DFT results

Cs7CdBC57 (Pm) by r2SCAN → net magnetic moment μ 0.00 μB per atom
Pd2PtH2 (I-4m2) by PBEsol → net magnetic moment μ 0.00 μB per atom
Li2Ba3CuAs3 (P-6m2) by PBE → net magnetic moment μ 0.00 μB per atom
Fe2VAl (Fm-3m) by r2SCAN → net magnetic moment μ 0.00 μB per atom
Cs4Pb4Cl3F9 (P4mm) by PBEsol → net magnetic moment μ 0.00 μB per atom
ScRh4Ge2 (P42/mnm) by r2SCAN → net magnetic moment μ 0.00 μB per atom
Ba2SrWO6 (P21/c) by r2SCAN → net magnetic moment μ 0.00 μB per atom
SrCrF6 (P-1) by r2SCAN+U (remark: the magnetic order is undecided) → net magnetic moment μ 0.25 μB per atom
Zn5TeSe4 (I-4m2) by r2SCAN → net magnetic moment μ 0.00 μB per atom
Cs2AgRhF6 (Fm-3m) by r2SCAN+rVV10 → net magnetic moment μ 0.00 μB per atom
Ba4NiPtAu2 (Pmm2) by r2SCAN → net magnetic moment μ 0.00 μB per atom
LiYPd (P-62m) by r2SCAN → net magnetic moment μ 0.00 μB per atom
CaLaBe2Si2 (P-3m1) by PBEsol → net magnetic moment μ 0.00 μB per atom
BaCa2Au4Bi (Pmmm) by r2SCAN → net magnetic moment μ 0.00 μB per atom
Li2NbAgB4 (P-6m2) by r2SCAN+rVV10 → net magnetic moment μ 0.00 μB per atom
K3BiF6 (Fm-3m) by HSE06 → net magnetic moment μ 0.00 μB per atom